First-principles data

- CdCo2F6 (P-31m), (10-10) surface, 9.0 Å film: r2SCAN+rVV10 valence band maximum below the vacuum level 5.73 eV